Q: What does r²SCAN shifted to the HSE06 gap give for LaTiO2N in P1?
A: The long-wavelength refractive index is 2.66, the high-frequency dielectric constant is 7.07, the n(589 nm) is 3.08, the birefringence Δn at long wavelengths is 0.160, the birefringence value (Δn) at λ = 589 nm is 0.376 and the direct absorption onset at α = 1 μm⁻¹ is 2.07 eV.

Q: What does DFT-r2SCAN give for Ho2Mn12P7 in P-6, no. 174?
A: The E_f is -0.77 eV/atom.